Task: estimate the DFT (PBEsol) result for Cu3 Nb1 Se1 Te3 [R3m, #160] (remark: without LO-TO splitting).
Answer: highest phonon wavenumber at q = 0 (without LO–TO splitting) 298 cm⁻¹

Task: estimate the DFT (r2SCAN) result for Au1 In2 [P4/mmm, #123] (lattice fixed to that of PdIn2).
Answer: density of states within about 0.2 eV of the Fermi energy 0.259 states/eV per atom, orientationally averaged unscreened plasma frequency 6.817 eV, bare in-plane plasma frequency ω_p,ab 7.343 eV, intraband plasma energy for polarisation parallel to the c axis 5.617 eV, (ρλ)_avg over directions 13.63 10⁻¹⁶ Ω m² and in-plane ρ_0 × λ (⊥ c) 12.02 10⁻¹⁶ Ω m²

Q: What does DFT (r2SCAN) give for As1 Ge1 Rh2 Y1 [I4mm, #107]?
A: The ΔH_f is -0.96 eV/atom.

Task: estimate the DFT (PBEsol) result for K2CdSnS4 [I-4].
Answer: lowest optical-branch frequency at the BZ center (negative for an imaginary mode) 53.93 cm⁻¹, direction-averaged optical dielectric constant 4.696, direction-averaged n(0) 2.167 and birefringence (n_e − n_o) -0.091

Q: What does DFT (r2SCAN) give for BaPdInAl2 [I4mm]?
A: The density of states within about 0.2 eV of the Fermi energy is 0.468 states/eV per atom, the orientationally averaged unscreened plasma frequency is 4.834 eV, the bare in-plane plasma frequency ω_p,ab is 5.065 eV, the intraband plasma energy for polarisation parallel to the c axis is 4.336 eV, the (ρλ)_avg over directions is 14.86 10⁻¹⁶ Ω m² and the in-plane ρ_0 × λ (⊥ c) is 13.21 10⁻¹⁶ Ω m².

Task: estimate the DFT (r2SCAN) result for TiTa2C3 [Immm] (on the lattice of HfTa2C3).
Answer: lowest optical-branch frequency at the BZ center (negative for an imaginary mode) 112.4 cm⁻¹

Task: estimate the DFT (PBEsol) result for ordered Pd4Te0.5S0.5 [P-4, #81] ((001)-plane biaxial strain: -1.6%).
Answer: average volume per atom 15.4 Å³/atom

Q: What does PBE0 give for H6 K1 Ru1 Y1 [F-43m, #216]?
A: The average volume per atom is 10.7 Å³/atom.

Task: estimate the PET-MAD-S 1.6 (machine-learned potential) result for Ca1 Pt2 Y1 [P4/mmm, #123].
Answer: lowest optical-branch frequency at the BZ center (negative for an imaginary mode) 69.15 cm⁻¹

Task: estimate the r2SCAN+D3(BJ) result for Cl5 Cs2 Nb1 O1 [I4mm, #107].
Answer: lowest optical-branch frequency at the BZ center (negative for an imaginary mode) 25.93 cm⁻¹, direction-averaged optical dielectric constant 2.895, direction-averaged n(0) 1.702 and birefringence (n_e − n_o) -0.069

Q: What does BEEF-vdW give for InAg2Bi [Pmmn] (remark: doubtful: it relaxed to a cell whose proportions differ from the given one's by over 8%)?
A: The ΔH_f is 0.07 eV/atom.

Q: What does SevenNet-0 (machine-learned potential) give for ordered In0.6Ga0.4As0.4P0.6 [R3m, #160]?
A: The C44 is 19.62 GPa, the Hill-averaged Poisson ratio is 0.317, the Vickers hardness H_V from an empirical formula is 3.306 GPa, the polycrystalline longitudinal sound velocity is 4.143 km/s, the polycrystalline transverse sound velocity is 2.146 km/s and the elastic Debye temperature θ_D is 243.4 K.

Q: What does DFT (PBEsol) give for Cu1 Pd1 Si2 [P4/mmm, #123] (remark: doubtful)?
A: The average band velocity magnitude at E_F is 7.700 10⁵ m/s.

Task: estimate the vdW-DF3-opt1 result for B1 P1 Si2 [I-42d, #122].
Answer: lowest optical-branch frequency at the BZ center (negative for an imaginary mode) 199.6 cm⁻¹

Task: estimate the mBEEF result for In4GaSb5 [Imm2] (remark: doubtful: it includes the strain energy of another functional's geometry).
Answer: ΔH_f -0.19 eV/atom

Task: estimate the MS-PBEl result for Bi2 Cl1 In1 Se1 Te3 [Cm, #8] (remark: doubtful: it includes the strain energy of another functional's geometry).
Answer: mixing enthalpy with respect to C2/m Bi2InSe4Cl and C2/m Bi2InTe4Cl 2.667 meV/atom

Q: What does PET-MAD-S 1.6 (machine-learned potential) give for ordered In0.8Al0.2Sb [I-4, #82]?
A: The ΔH_f is -0.24 eV/atom.

Q: What does DFT-LDA give for Nb6 W1 Zn1 [I4/mmm, #139]?
A: The density of states within about 0.2 eV of the Fermi energy is 1.103 states/eV per atom.

Q: What does DFT (PBEsol) give for NbZr2C [Cmcm] (+1% biaxial strain in the (010) plane)?
A: The density of states within about 0.2 eV of the Fermi energy is 0.884 states/eV per atom, the energy relative to the unstrained structure is 3.244 meV/atom and the ⟨σ_∥⟩ (tension positive) is 2.982 GPa.

Task: estimate the DFT (PBEsol) result for K4IClBr2 [I-4] (+2.25% biaxial strain in the (001) plane).
Answer: unit-cell parameter a 7.615 Å, calculated density 2.036 g cm⁻³, ⟨d_NN⟩ 3.100 Å, shortest center-to-vertex distance in the Br coordination polyhedron 3.147 Å and largest Br–ligand distance in the first coordination shell 3.179 Å

Q: What does MACE-MPA-0 (machine-learned potential) give for LaCoAl5 [P4/mmm] (at 1.5 GPa)?
A: The average volume per atom is 18.1 Å³/atom.

Q: What does hybrid DFT (HSE06) give for C2 Ge2 Sn1 [Imm2, #44]?
A: The density of states within about 0.2 eV of the Fermi energy is 0.119 states/eV per atom.

Q: What does DFT-LDA give for ordered PbGe0.5Sn0.5 [P3m1, #156]?
A: The average volume per atom is 32.1 Å³/atom.

Q: What does PBE0 give for trigonal silver fulminate (AgNCO) [R-3] (at 8 GPa)?
A: The calculated E_g is 5.08 eV.

Q: What does BEEF-vdW give for Re3 S5 Te1 [Cm, #8]?
A: The ΔH_f is -0.24 eV/atom.

Q: What does DFT (r2SCAN) give for Cd5 Hg1 Se2 Te4 [P3m1, #156]?
A: The ΔH_f is -0.55 eV/atom.

Task: estimate the HSE06+D3(BJ) result for InSbS3 [Cmc21] (on the lattice of InAsS3).
Answer: calculated E_g 0.92 eV

Q: What does hybrid DFT (HSE06) give for Cu2CdSnSeS3 [Cm]?
A: The electron effective mass is 0.14 m_e.

Q: What does hybrid DFT (HSE06) give for Ru3 W1 [Pmm2, #25]?
A: The density of states within about 0.2 eV of the Fermi energy is 0.656 states/eV per atom and the average band velocity magnitude at E_F is 5.514 10⁵ m/s.

Q: What does N12 give for Ba2MgIn3 [Cm]?
A: The density of states within about 0.2 eV of the Fermi energy is 0.567 states/eV per atom.

Task: estimate the DSH result for Al1 Ca1 H1 Sn1 [P3m1, #156].
Answer: calculated lowest direct bandgap 1.577 eV

Task: estimate the r2SCAN+rVV10 result for Hf1 Pt1 S5 Se1 Sn1 [P1, #1].
Answer: average volume per atom 22.7 Å³/atom